Simulation summary

rev-vdW-DF2//r2SCAN+rVV10 predicts that the reaction Zr* + 4 F* + 4 HBr(g) → Zr vacancy + ZrBr4(g) + 4 HF(g) at a top Zr atom (originally bonded to 6 F; already out on the surface, 6.4 Å from its lattice site) on fluorinated monoclinic ZrO2(-111), with 18.0 F per nm² (in a rebuilt form of the surface, 1.33 nm² cell) (remark: r2SCAN+rVV10 missed its lab check on which materials etch; the surface has many rebuilt forms, and lower ones may exist; the surface is metastable, as it has a lower form) has an overall reaction energy per atom removed of 2.86 eV.
ωB97M-V//r2SCAN+rVV10 predicts that the reaction Sn* + 4 F* + 2 H2O(g) → Sn vacancy + SnF2(OH)2(g) + 2 HF(g) at a top Sn atom (originally bonded to 6 F) on SnF₄ (001) (A = 1.65 nm² per surface cell) (remark: r2SCAN+rVV10 missed its lab check on which materials etch) has an overall reaction energy per atom removed of 4.72 eV.
RPBE//r2SCAN+rVV10 gives the reaction Zn* + 2 F* + iPrOH(g) → Zn vacancy + ZnF(OiPr)(g) + HF(g) at a top Zn atom (originally bonded to 5 F) on ZnF2(110) (1.65 nm² cell) (remark: r2SCAN+rVV10 missed its lab check on which materials etch) an overall reaction energy per atom removed of 2.19 eV.
ωB97M-V//r2SCAN+rVV10 predicts that the reaction Ga* + 3 F* + 3 Hacac(g) → Ga vacancy + Ga(acac)3(g) + 3 HF(g) at a top Ga atom (originally bonded to 6 F) on GaF₃(01-12) (6-fold coordinated site) (A = 2.01 nm² per surface cell) (remark: r2SCAN+rVV10 missed its lab check on which materials etch) has an overall reaction energy per atom removed of 3.01 eV.
RPBE//r2SCAN+rVV10 predicts that the etch reaction PdCl2(s) + CH3CN(g) → PdCl2(CH3CN)(g) of PdCl₂ (bulk) (space group Pnnm) (remark: only r2SCAN+rVV10 has a lab check's verdict) has an overall reaction energy per atom removed of 0.46 eV.
r2SCAN+rVV10 gives the etch reaction MnCl2(s) + PEt3(g) → MnCl2(PEt3)(g) of bulk MnCl2 (space group R-3m) an overall reaction energy per atom removed of 1.02 eV.
ωB97M-V//r2SCAN+rVV10 predicts that the etch reaction 1/2 Al2O3(s) + 3 HCl(g) + 2 N2H4(g) → AlCl3(N2H4)2(g) + 1.5 H2O(g) of Al₂O₃ (bulk) (space group R-3c) (remark: only r2SCAN+rVV10 has a lab check's verdict) has an overall reaction energy per atom removed of -1.25 eV.
ωB97M-V//r2SCAN+rVV10 predicts that the etch reaction ScF3(s) + 2 C2H6(g) → ScF(C2H5)2(g) + 2 HF(g) of ScF₃ (bulk) (space group Pm-3m) (remark: only r2SCAN+rVV10 has a lab check's verdict) has an overall reaction energy per atom removed of 9.03 eV.
r2SCAN+rVV10 predicts that the reaction Y* + 3 F* + 3 Si(CH3)3(OCH3)(g) → Y vacancy + Y(OCH3)3(g) + 3 SiF(CH3)3(g) at a top Y atom (originally bonded to 3 O and 3 F) on bixbyite-structure Y₂O₃(111) fluorinated to 3.1 F per nm² (A = 1.94 nm² per surface cell) (remark: this method missed its lab check on which materials etch) has an overall reaction energy per atom removed of 8.87 eV.
rev-vdW-DF2//r2SCAN+rVV10 gives the etch reaction MgCl2(s) + CH3COOH(g) → MgCl(CH3COO)(g) + HCl(g) of bulk MgCl2 (space group R-3m) (remark: only r2SCAN+rVV10 has a lab check's verdict) an overall reaction energy per atom removed of 2.15 eV.
r2SCAN+rVV10 gives the reaction In* + 3 F* + 2 H2O(g) → In vacancy + InF(OH)2(g) + 2 HF(g) at a top In atom (originally bonded to 3 O and 3 F) on bixbyite-structure In₂O₃(111) fluorinated to 3.4 F per nm² (A = 1.78 nm² per surface cell) (remark: this method missed its lab check on which materials etch) an overall reaction energy per atom removed of 7.16 eV.
ωB97M-V//r2SCAN+rVV10 predicts that the etch reaction PbF2(s) + C2H6(g) → PbF(C2H5)(g) + HF(g) of bulk PbF2 (space group Fm-3m) (remark: only r2SCAN+rVV10 has a lab check's verdict) has an overall reaction energy per atom removed of 4.08 eV.
rev-vdW-DF2//r2SCAN+rVV10 predicts that the reaction Ba* + 2 F* + HNMe2(g) → Ba vacancy + BaF(NMe2)(g) + HF(g) at a top Ba atom (originally bonded to 7 F) on BaF₂ (111) (A = 1.48 nm² per surface cell) (remark: r2SCAN+rVV10 missed its lab check on which materials etch) has an overall reaction energy per atom removed of 7.14 eV.
HSE06-D3(BJ)//r2SCAN+rVV10 predicts that the reaction Hf* + 4 F* + 3 Hdmae(g) → Hf vacancy + HfF(dmae)3(g) + 3 HF(g) (dmae = 2-dimethylaminoethoxide) at a top Hf atom (originally bonded to 6 F) on HfF4(100) (1.52 nm² cell) (remark: r2SCAN+rVV10 missed its lab check on which materials etch) has an overall reaction energy per atom removed of 3.24 eV.
ωB97M-V//r2SCAN+rVV10 predicts that the reaction Zr* + 4 F* + H2(g) → Zr vacancy + ZrHF3(g) + HF(g) at a top Zr atom (originally bonded to 6 F) on β-ZrF4(-111) (1.80 nm² cell) (remark: r2SCAN+rVV10 missed its lab check on which materials etch) has an overall reaction energy per atom removed of 4.86 eV.
rev-vdW-DF2//r2SCAN+rVV10 predicts that the reaction Al* + 3 F* + 3 Hacnac(g) → Al vacancy + Al(acnac)3(g) + 3 HF(g) (acnac = 4-iminopent-2-en-2-olate) at a top Al atom (originally bonded to 6 F) on α-AlF₃(01-12) at the hexacoordinated surface site (A = 1.92 nm² per surface cell) (remark: r2SCAN+rVV10 missed its lab check on which materials etch) has an overall reaction energy per atom removed of 4.62 eV.
HSE06-D3(BJ)//r2SCAN+rVV10 predicts that the reaction Co* + 2 F* + 2 SiCl4(g) → Co vacancy + CoCl2(g) + 2 SiFCl3(g) at a top Co atom (originally bonded to 5 F) on CoF₂ (110) (A = 1.25 nm² per surface cell) (remark: r2SCAN+rVV10 missed its lab check on which materials etch) has an overall reaction energy per atom removed of 2.21 eV.
HSE06-D3(BJ)//r2SCAN+rVV10 predicts that the reaction Hf* + 4 Cl* + H2O(g) → Hf vacancy + HfCl3(OH)(g) + HCl(g) at a top Hf atom (originally bonded to 4 O and 3 Cl) on Cl-terminated (-111) surface of monoclinic HfO₂ with 9.2 Cl atoms per nm² (A = 1.31 nm² per surface cell) (remark: r2SCAN+rVV10 missed its lab check on which materials etch; includes the strain of a crowded layer; may include a rearrangement of the surface) has an overall reaction energy per atom removed of 2.14 eV.
HSE06-D3(BJ)//r2SCAN+rVV10 gives the etch reaction SrF2(s) + 2 pyridine(g) → SrF2(py)2(g) (py = pyridine) of SrF₂ (bulk) (space group Fm-3m) (remark: only r2SCAN+rVV10 has a lab check's verdict) an overall reaction energy per atom removed of 2.76 eV.
HSE06-D3(BJ)//r2SCAN+rVV10 predicts that the reaction Cu* + 2 Cl* + 2 iPrOH(g) → Cu vacancy + Cu(OiPr)2(g) + 2 HCl(g) at a top Cu atom (originally bonded to 4 Cl) on CuCl₂ (001) (A = 1.67 nm² per surface cell) (remark: r2SCAN+rVV10 missed its lab check on which materials etch; a lower magnetic state may exist; its electronic state is in doubt) has an overall reaction energy per atom removed of 5.20 eV.
ωB97M-V//r2SCAN+rVV10 predicts that the etch reaction LaCl3(s) + 2 C2H6(g) → LaCl(C2H5)2(g) + 2 HCl(g) of LaCl₃ (bulk) (space group P63/m) (remark: only r2SCAN+rVV10 has a lab check's verdict) has an overall reaction energy per atom removed of 9.15 eV.